| compound | theory | remark | standard deviation over sites beside voids of the lowest single-hop barrier (charge 0, O2 moves to another place) [eV] |
|---|---|---|---|
| (O₂)_i in a-InGaO (In:Ga = 1:5) | HSE06 (relaxed in HSE06) | a learned potential made the glass; not checked against measurements; only 4 of 8 sites gave a value; it may sooner change its charge at most sites; a lower hop is often missed; one hop doesn't show how mobile it is; the sites that gave a value needn't be typical | 0.76 |